{"formula": "an O vacancy with 2 N in place of 2 O beside it near the interface of orthorhombic Hf0.5Zr0.5O2(100) on amorphous Al2O3", "case": "0.0 Å into the amorphous Al2O3 from interface 1", "xc": "hybrid DFT (HSE06)", "remark": "one site in one model; this method missed its lab check", "isotropic Zr-91 hyperfine coupling of the atom with the most spin (charge state -1) [MHz]": -104.9}
{"formula": "V_O–2H complex near the o-Hf0.5Zr0.5O2(100)/a-SiO2 interface", "case": "3.0 Å into the orthorhombic Hf0.5Zr0.5O2 from interface 1", "xc": "hybrid DFT (HSE06)", "remark": "one site in one model; this method missed its lab check", "isotropic Zr-91 hyperfine coupling of the atom with the most spin (charge state +1) [MHz]": 83.7}
{"formula": "V_O–H complex near the a-ZrO2/a-Al2O3 interface", "case": "0.6 Å into the amorphous ZrO2 from interface 1", "xc": "hybrid DFT (HSE06)", "remark": "one site in one model; this method missed its lab check", "isotropic Zr-91 hyperfine coupling of the atom with the most spin (charge state 0) [MHz]": -16.1}
{"formula": "O vacancy near the interface of monoclinic ZrO2(001) on amorphous SiO2", "case": "0.6 Å into the amorphous SiO2 from interface 2, at a site bonded to 1 Si + 1 Zr", "xc": "hybrid DFT (HSE06)", "remark": "one site in one model; this method missed its lab check", "isotropic Zr-91 hyperfine coupling of the atom with the most spin (charge state -1) [MHz]": 54.5}